## V/AlGaAs$_2$(001) contact
r²SCAN with HSE06 band edges results
remark: this method failed a lab check: a barrier's change between two contacts on one III–V crystal; this method failed a lab check: a barrier's change between two nitrides or other such compounds on Si or Ge
n-type barrier height: 1.06 eV
p-type barrier height: 0.682 eV

## Lu3Si5 on SiGe(110)
r²SCAN with HSE06 band edges results
n-type barrier height: 0.803 eV
p-type barrier height: 0.231 eV

## Li$_2$S(110) [Fm-3m] covered by Y$_4$C$_5$(100) [Pbam]
r²SCAN+rVV10 with HSE06 band edges results
remark: this method failed a lab check: a barrier's change between two metals on one substrate
n-type barrier height: 1.43 eV
p-type barrier height: 2.89 eV

## P63/mmc Ti(0001) on Fm-3m Li2S(111)
r²SCAN+rVV10 with HSE06 band edges results
remark: this method failed a lab check: a barrier's change between two metals on one substrate
n-type barrier height: 0.834 eV
p-type barrier height: 3.49 eV

## BN(0001) [P6$_3$/mmc] covered by CoSi$_2$(111) [Fm-3m]
r²SCAN+rVV10 with HSE06 band edges results
remark: this method failed a lab check: a barrier's change between two metals on one substrate
n-type barrier height: 3.67 eV
p-type barrier height: 1.85 eV

## Fm-3m Ag(110) on F-43m ZnSe(110)
r²SCAN+rVV10 with HSE06 band edges results
remark: this method failed a lab check: a barrier's change between two metals on one substrate
n-type barrier height: 1.03 eV
p-type barrier height: 1.31 eV
experimental value: Ag on ZnSe: Schottky barrier for electrons 1.21 eV (300 K, n-type)

## ZnTe(110) [F-43m] covered by CoGa$_3$(100) [P4$_2$/mnm], coincidence cell 2
r²SCAN+rVV10 with HSE06 band edges results
remark: this method failed a lab check: a barrier's change between two metals on one substrate
n-type barrier height: 1.26 eV
p-type barrier height: 0.778 eV

## GeO$_2$(100) [P4$_2$/mnm] covered by V$_3$B$_2$(100) [P4/mbm], coincidence cell 3
r²SCAN+rVV10 with HSE06 band edges results
remark: this method failed a lab check: a barrier's change between two metals on one substrate
n-type barrier height: 0.0861 eV
p-type barrier height: 3.66 eV

## CaSe(100) [Fm-3m] covered by TiN(100) [Fm-3m], coincidence cell 2
r²SCAN+rVV10 with HSE06 band edges results
remark: this method failed a lab check: a barrier's change between two metals on one substrate
n-type barrier height: 0.570 eV
p-type barrier height: 2.28 eV

## K$_2$Te(111) [Fm-3m] covered by PdCoO$_2$(0001) [R-3m]
r²SCAN+rVV10 with HSE06 band edges results
remark: this method failed a lab check: a barrier's change between two metals on one substrate
n-type barrier height: 0.0239 eV
p-type barrier height: 2.76 eV

## Ga/BeTe(001) contact
r²SCAN with HSE06 band edges results
remark: this method failed a lab check: a barrier's change between two contacts on one III–V crystal; this method failed a lab check: a barrier's change between two nitrides or other such compounds on Si or Ge
n-type barrier height: 1.64 eV
p-type barrier height: 0.766 eV

## GaP(110) [F-43m] covered by Ga(001) [Cmce], coincidence cell 2
r²SCAN+rVV10 with HSE06 band edges results
remark: this method failed a lab check: a barrier's change between two metals on one substrate
n-type barrier height: 1.53 eV
p-type barrier height: 0.680 eV